Calculated properties

Within DFT-PBEsol, MgO [Fm-3m] is found to have a distance between O and its 6 nearest Mg neighbours of 2.10 Å and a force constant k of the O–Mg stretch (6 nearest Mg atoms) of 1.3 eV/Å².